DFT results

PBEsol run on substitutional Sb on Si sites at the (112)[1-10] symmetric tilt grain boundary of C11b-WSi2, one solute atom per 0.82 nm² (remark: not checked against measurements; the solute relaxes over 1 Å off that site) finished: E_seg at the most stable segregation site, relative to a substitutional site in bulk WSi2 (negative if bound) = -1.15 eV
r2SCAN run on amorphous InGaZnO4 (cooled at 3 K/ps), O atom (bonded to 2 In and 2 Zn; 3.14 Å from the defect) at an O vacancy (charge 0; the missing O was bonded to 2 In and 1 Zn; nearest metals In at 1.8 Å, In at 1.9 Å, Zn at 2.0 Å, Ga at 3.0 Å and Zn at 3.4 Å) (remark: not checked against measurements; a learned potential made the glass; with the core hole its sign may differ) finished: O 1s binding energy shift in the initial-state approximation, relative to the O mean in the pristine film = 0.21 eV, change in the atom's initial-state O 1s binding energy on introducing the defect = -0.13 eV
transition-state theory on rev-vdW-DF2//r2SCAN+rVV10 run on Mo native oxide, modeled as a-MoO3 with 4.1 OH/nm², reaction O-H* + HfCl4 → O-HfCl3* + HCl at a full inhibitor layer of (dimethylamino)trimethylsilane (bound by SiMe3(NMe2) + H* → SiC3H9* + C2H7N; 2.7 per nm²), 1.46 nm² cell, gas at 10 Pa (remark: not checked against measurements; a surface atom is drawn up, over an unknown barrier; from a constrained structure, not a true saddle; one patch of a glass that a learned potential made; the products lie above the transition state; with estimated vibrations) finished: Arrhenius activation energy for reaction from the adsorbed state (250 °C) = 0.49 eV, decadic logarithm of the rate coefficient in s⁻¹ for reaction out of the adsorbed state at 250 °C = 8.4, base-10 logarithm of the reactive sticking coefficient, 250 °C = -4.4
DD-r2SCAN run on β-Si3N4 (P63/m), As on N's site, on the N site with 3 Si neighbours at a mean 1.74 Å, net spin 0 μB at charge 0 and 1 μB at charge -1 (remark: one charge is never the lowest (negative U); such values missed their lab check) finished: vertical photoionization energy for electron emission from charge state -1 = 3.17 eV, vertical transition energy for radiative hole capture, initial charge state -1 = 3.78 eV
r2SCAN+rVV10 run on α-As2Te3 (C2/m), W on As's site, on the 4i site with 6 Te neighbours at a mean 2.87 Å (remark: the spin is unsure) finished: N_unpaired (q = +3) = 0.0, N_unpaired (q = +2) = 1, N_unpaired (q = +1) = 2
r2SCAN run on excess In atom in non-crystalline InGaZnO4, charge +3, mean over cells (remark: not checked against measurements; a learned potential made the glass; a lower path may be missing) finished: ΔE‡ for 10 Å migration from the lowest-energy site = 2.89 eV
ωB97M-V//ωB97X-D3(BJ) run on gas-phase ion-pair dissociation e⁻ + SiF3(OSiH3) → SiF2(OSiH3)⁺ + F⁻ + e⁻ (remark: not checked against measurements) finished: thermochemical threshold E_th(0 K) = 11.48 eV
one-shot HSE06 on r2SCAN+rVV10 orbitals and geometries run on substrate-free HfO2 film with a thickness of 6 cation layers, cut parallel to the (100) plane of the polar Pca21 crystal, polar axis c, 1×2 cell, bare, doped with 1 Al for Hf and 1 interstitial H per 51 Å² cell, dopants in the outermost cation layer (remark: not checked against measurements; the doped film is only metastable; the k-mesh can miss a band edge) finished: ionisation potential of the dopant-side surface = 8.31 eV, ionization energy at the surface far from the dopants = 8.45 eV, χ (dopant-side surface) = 2.76 eV, E_vac − E_CBM at the far surface = 2.89 eV, calculated band gap (counting any surface states) = 5.6 eV
rev-vdW-DF2 run on 2H-MoSe2 (monolayer, free-standing), defect: CH_Se (remark: a carrier spreads over the cell; such values missed their lab check) finished: transition level ε(0/-1) measured from the VBM = 0.39 eV, transition level ε(0/-1) measured down from the CBM = 1.10 eV, Fermi-level position of the 0/-1 charge-state transition, with the vacuum level as zero = -5.14 eV
rev-vdW-DF2 run on hydroxylated (101) face of α-cristobalite SiO2 with 4.9 OH nm⁻² present as single silanols, band of the Si-O stretch of OH bonded to Si (mixed with the bend of OH bonded to Si; motion of the slab's own bonds; the lower in wavenumber of 2 such; 2 modes per cell) at the reacting site before the step O-MoCl4* + H2O → O-MoCl3(OH)* + HCl (earlier: MoCl5 binds at O-H and loses Cl as HCl), 1.6 nm² cell finished: mean internuclear distance r of the bonds taking part in the stretch = 1.640 Å
detailed balance with unit sticking on RPBE//rev-vdW-DF2 run on CoI2/CoAl(110) with mixed Al/Co termination (remark: the same calculation in rev-vdW-DF2 missed its lab check on binding energies) finished: log10 of the rate constant for desorption in s⁻¹ at 200 °C = -9.2, log10 of the rate constant for desorption in s⁻¹ at 300 °C = -4.6, log10 of the rate constant for desorption in s⁻¹ at 400 °C = -1.3
rev-vdW-DF2//r2SCAN+rVV10 run on α-AlF3(01-12) with one added AlF3 unit, reaction Al(CH3)* + F* + Al(CH3)3(g) → Al(CH3)2* + AlF(CH3)2(g) at the added Al atom (originally bonded to 5 F), 1.92 nm² cell (remark: not checked against measurements) finished: ligand-uptake reaction energy = 0.11 eV
PBEsol run on manganese in fcc copper at the (111)/(-1-15)[1-10] asymmetric tilt boundary (Σ = 9), one solute atom per 1.00 nm² (remark: only its sign in r2SCAN was checked against measurements) finished: Rice-Wang strengthening energy per solute atom (positive = strengthening, negative = embrittling), solute left at its as-cleaved site = 0.23 eV
r2SCAN+rVV10//rev-vdW-DF2 run on solid Ti(C11H19O4)2(NEt2)2 (C11H19O4 has SMILES CC(C)(C)OC(=O)C=C([O-])OC(C)(C)C), molecular crystal, space group P-1, 4 formula units per primitive cell, an ordered model of a disordered crystal (remark: the same calculation in rev-vdW-DF2 missed its lab check on differences between like compounds) finished: energy of sublimation in the static-lattice approximation = 164.4 kJ/mol, latent heat of sublimation at 298 K, estimated by subtracting 2RT from the static energy = 159.5 kJ/mol
r2SCAN-D4/SMD//B3LYP-D4 with no outer waters and a literature proton hydration energy run on loss of H⁺ from the neutral complex [MoOF4(H2O)] to give [MoOF4(OH)]⁻ in water (remark: the same calculation in ωB97M-V/SMD missed its lab check; the method's mean absolute error on like measurements is 4.0 log units) finished: acid ionization constant (pK_a) at 25 °C = -3.2
r2SCAN ΔSCF on r2SCAN+rVV10 geometries run on clean (100) surface of silicon with p(2×2) ordering of buckled dimers, surface Si atom (bonded to 3 Si, and to Cl of the adsorbate; 0.4 Å below the adsorbate-free surface's top heavy atom; one of 2 alike) beside intact adsorbed ZrCl4, coverage 0.85 per nm² (remark: its lab check passed, but had no case like this; partly dissociated, with a bond stretched by over 18%; at best metastable, as a reacted form is lower) finished: Si 2p3/2 core-electron binding energy (CEBE) from the adsorbate-free substrate's vacuum level on a scale anchored to one measured line = 105.26 eV, binding energy offset of the silicon 2p3/2 photoemission peak from the substrate's own peak = 1.02 eV, Si 2p3/2 CLS in the initial-state approximation, relative to the substrate peak = 0.89 eV, final-state contribution to the Si 2p3/2 core-level shift relative to the substrate peak = 0.13 eV